crystal & case & functional & remark & result \\
\hline
CH$_3$OH(ads) → CH$_3$O(ads) + H(ads) on Rh(111) at a PF$_3$ precoverage of 3.0 nm⁻² & simulation cell of 1.01 nm² in the surface plane & optB88-vdW//rev-vdW-DF2 & the same calculation in rev-vdW-DF2 missed its lab check on clean surfaces' barriers; any barrier to entering the layer is left out & E$_a$,app (from the gas-phase reactant) 0.08 eV \\
reaction ScCp2Cl* → Sc(cyclo[CCHCHCHCH])CpCl* + H* on Al/Sc-terminated Al3Sc(111) precovered with 5.4 C2H5 per nm² & simulation cell of 2.03 nm² in the surface plane & RPBE//rev-vdW-DF2 & the barrier may be too high, as the path starts above the reactants' lowest state & E$_a$,app (from the gas-phase reactant) 3.85 eV \\
RuOF$_4$(a) → RuOF$_3$(a) + F(a) on the Ru(0001) surface with a preadsorbed zinc density of 15.7 atoms/nm² & simulation cell of 1.02 nm² in the surface plane & r2SCAN+rVV10//rev-vdW-DF2 & the same calculation in rev-vdW-DF2 missed its lab check on clean surfaces' barriers; the barrier may be far too high, as the path may not begin at the reactant's lowest pose & E$_a$,app (from the gas-phase reactant) -3.49 eV \\
the reaction HCOOH* → COOH* + H* on Ir(111) precovered with 3.1 acac per nm² & 1.61 nm² cell, acac: acetylacetonate & RPBE//rev-vdW-DF2 & the layer has a lower arrangement that the search missed; counts from the reactant's rearranged layer; the top may be too high, as its layer is in a higher form than the reactant's; the search may have missed a lower arrangement of the layer; any barrier to entering the layer is left out & E$_a$,app (from the gas-phase reactant) 1.86 eV \\
HCHO(ads) → CH$_2$(ads) + O(ads) on Mo(110) at a CH$_2$CHCHCH$_2$ precoverage of 1.8 nm⁻² & simulation cell of 1.12 nm² in the surface plane & r2SCAN+rVV10//rev-vdW-DF2 & the same calculation in rev-vdW-DF2 missed its lab check on clean surfaces' barriers; the layer has a lower arrangement that the search missed; any barrier to entering the layer is left out & E$_a$,app (from the gas-phase reactant) -2.22 eV \\
HF(ads) → F(ads) + H(ads) on Al$_3$Ti(110) (Al termination) with 15.0 F nm⁻² preadsorbed & simulation cell of 1.4 nm² in the surface plane & r2SCAN+rVV10//rev-vdW-DF2 & the same calculation in rev-vdW-DF2 missed its lab check on clean surfaces' barriers; the layer has a lower arrangement that the search missed; the barrier may be too high, as the path starts above the reactants' lowest state; the surface itself rearranges; counts from the reactant's rearranged layer; the top may be too high, as its layer is in a higher form than the reactant's; may include a further rebuilding of the surface; a lower path, on which other bonds change too, may exist; the saddle is mainly another motion than the bond's breaking & E$_a$,app (from the gas-phase reactant) 1.47 eV; change in transition-state energy from the clean surface, with both energies relative to the gas 1.61 eV \\
decomposition of surface-bound CH$_3$CHCH$_2$ to surface-bound CH$_2$CHCH$_2$ and H on Si-terminated PtSi(011) (b < a < c) bearing an Pt precoverage of 12.7 per nm² & simulation cell of 1.58 nm² in the surface plane & r2SCAN+rVV10//rev-vdW-DF2 & the same calculation in rev-vdW-DF2 missed its lab check on clean surfaces' barriers; the layer has a lower arrangement that the search missed; the surface itself rearranges; counts from the reactant's rearranged layer; the layer is metastable & E$_a$,app (from the gas-phase reactant) -0.86 eV \\
SiH$_3$CH$_3$* → SiH$_2$CH$_3$* + H* on NiSi(111), Ni/Si termination, 1.9 OCH(CH3)CH2NMe2 per nm² precoverage & 1.54 nm² cell, dmap: 1-dimethylamino-2-propoxide & r2SCAN+rVV10//rev-vdW-DF2 & the same calculation in rev-vdW-DF2 missed its lab check on clean surfaces' barriers; the layer has a lower arrangement that the search missed; the saddle has no imaginary mode on a rigid slab; the barrier may be too low, as DFT didn't follow the whole path; any barrier to entering the layer is left out; the top lies below the separated reactants or products & E$_a$,app (from the gas-phase reactant) -0.41 eV \\
reaction Cu(P(CH3)3)(acac)* → Cu(P(CH3)3)* + acac* on Al-terminated θ-CuAl2(001) precovered with 16.4 H per nm² & 1.83 nm² cell, acac: acetylacetonate & r2SCAN+rVV10//rev-vdW-DF2 & the same calculation in rev-vdW-DF2 missed its lab check on clean surfaces' barriers; the surface itself rearranges; the layer rearranges into a higher form than its reference, and a lower one may exist; may include a further rebuilding of the surface; further bonds break past the saddle & E$_a$,app (from the gas-phase reactant) -2.65 eV \\
reaction Co(tmeda)Cl2* → Co(CH3N(CH2)CH2CH2N(CH3)CH3)Cl2* + H* on Si-terminated CoSi2(111) precovered with 2.7 N(CH3)2 per nm² & 1.49 nm² cell, tmeda: tetramethylethylenediamine & optB88-vdW//rev-vdW-DF2 & the same calculation in rev-vdW-DF2 missed its lab check on clean surfaces' barriers; further bonds break past the saddle & E$_a$,app (from the gas-phase reactant) 0.10 eV \\
the reaction Al(CH3)2Cl* → Al(CH3)2* + Cl* on Al/Ni-terminated NiAl(110) precovered with 8.5 CO per nm² & 0.94 nm² cell & rev-vdW-DF2 & this method missed its lab check on clean surfaces' barriers; the saddle has no imaginary mode on a rigid slab; any barrier to entering the layer is left out & E$_a$,app (from the gas-phase reactant) -0.22 eV \\
dissociation of adsorbed SiHCl$_3$ into SiHCl$_2$* and Cl* on Si-terminated NiSi$_2$(111) bearing 5.2 CH$_2$CHCH$_2$ per nm² & simulation cell of 1.15 nm² in the surface plane & r2SCAN+rVV10//rev-vdW-DF2 & the same calculation in rev-vdW-DF2 missed its lab check on clean surfaces' barriers; the layer has a lower arrangement that the search missed; the surface itself rearranges; the search may have missed a lower arrangement of the layer; the barrier may be too low, as DFT didn't follow the whole path & E$_a$,app (from the gas-phase reactant) 1.94 eV \\
SiH$_4$* → SiH$_3$* + H* on Ru/Si-terminated CsCl-type RuSi(110) with 13.4 O/nm² preadsorbed & simulation cell of 0.97 nm² in the surface plane & optB88-vdW//rev-vdW-DF2 & the same calculation in rev-vdW-DF2 missed its lab check on clean surfaces' barriers; the layer has a lower arrangement that the search missed; the surface itself rearranges; counts from the reactant's rearranged layer; the top may be too high, as its layer is in a higher form than the reactant's; may include a further rebuilding of the surface; DFT didn't follow the whole path; an earlier saddle may be higher & E$_a$,app (from the gas-phase reactant) 0.36 eV \\
splitting of surface-bound MoO$_2$Br$_2$ into adsorbed MoOBr$_2$ and one oxygen adatom on the silicon-terminated (110) face of Mo$_3$Si precovered with 17.7 molybdenum atoms per square nanometer & simulation cell of 1.35 nm² in the surface plane & optB88-vdW//rev-vdW-DF2 & the same calculation in rev-vdW-DF2 missed its lab check on clean surfaces' barriers; the barrier may be too high, as the path starts above the reactants' lowest state & E$_a$,app (from the gas-phase reactant) -7.02 eV \\
surface reaction SiHCl$_3$_ad → SiCl$_3$_ad + H_ad on Si-terminated MoSi$_2$(112) (tetragonal phase) in the presence of 19.4 coadsorbed Mo per nm² & simulation cell of 1.24 nm² in the surface plane & optB88-vdW//rev-vdW-DF2 & the same calculation in rev-vdW-DF2 missed its lab check on clean surfaces' barriers; the path may rise further; only an estimate, as no saddle converged; further bonds break past the saddle & E$_a$,app (from the gas-phase reactant) -0.92 eV \\
reaction HI* → H* + I* on Ni-terminated δ-Ni2Si(100) (axes b < a < c) precovered with 6.7 I per nm² & simulation cell of 1.05 nm² in the surface plane & rev-vdW-DF2 & this method missed its lab check on clean surfaces' barriers; the barrier may be too high, as the path starts above the reactants' lowest state; any barrier to entering the layer is left out; the saddle is mainly another motion than the bond's breaking & E$_a$,app (from the gas-phase reactant) -0.31 eV \\